formula & space group & theory & remark & electron effective mass m* [mₑ] \\
\hline
MgCd2ZnSe4 & Pm & r2SCAN & - & 0.14 \\
trigonal Cs$_2$LiIrCl$_6$ & P-3m1 & PBEsol & doubtful & 1.56 \\
monoclinic Tl$_2$PdHgF$_6$ & C2/m & r2SCAN & - & 1.56 \\
Cd2Be2S3Se & Amm2 & LDA & - & 0.20 \\